## PdPtB (Fdd2, orthorhombic)
DFT-r2SCAN results
perceptual lightness L*: 76
CIELAB a*: 3
CIELAB b*: 5
CIELAB chroma C*: 5

## Sr6CaMg5 (Cmmm)
DFT-r2SCAN results
perceptual lightness L*: 79
CIELAB a*: 0.00
CIELAB b*: 0.00
CIELAB chroma C*: 0.00

## Y3Ag2Sn (Cmmm, orthorhombic)
DFT-r2SCAN results
perceptual lightness L*: 75
CIELAB a*: -1
CIELAB b*: 5
CIELAB chroma C*: 5

## NiIn6 (P4/mmm, tetragonal)
DFT-r2SCAN results
perceptual lightness L*: 91
CIELAB a*: 0.00
CIELAB b*: -1
CIELAB chroma C*: 1

## NaAgCu2Se2 (P-3m1, trigonal)
DFT-r2SCAN results
perceptual lightness L*: 60
CIELAB a*: 1
CIELAB b*: -7
CIELAB chroma C*: 7

## Mg2Pd3Au4 (C2/m, monoclinic)
DFT-r2SCAN results
perceptual lightness L*: 80
CIELAB a*: 2
CIELAB b*: 5
CIELAB chroma C*: 5

## Sc3Au (Pnma, orthorhombic)
DFT-r2SCAN results
perceptual lightness L*: 75
CIELAB a*: 3
CIELAB b*: 4
CIELAB chroma C*: 5

## ScCu5Au6 (Cmmm, orthorhombic)
DFT-r2SCAN results
perceptual lightness L*: 80
CIELAB a*: 3
CIELAB b*: 0.00
CIELAB chroma C*: 3

## Sr5Ag2Sn (I4/mcm)
DFT-r2SCAN results
perceptual lightness L*: 78
CIELAB a*: 0.00
CIELAB b*: 6
CIELAB chroma C*: 6

## CaY2S3 (P-3m1, trigonal)
DFT-r2SCAN results
perceptual lightness L*: 81
CIELAB a*: -1
CIELAB b*: 51
CIELAB chroma C*: 51

## Nb2AuAl (P4/mmm, tetragonal)
DFT-r2SCAN results
perceptual lightness L*: 78
CIELAB a*: 3
CIELAB b*: 3
CIELAB chroma C*: 4

## Ca3Ir4Ga7 (C2/m, monoclinic)
DFT-r2SCAN results
perceptual lightness L*: 80
CIELAB a*: 3
CIELAB b*: 1
CIELAB chroma C*: 3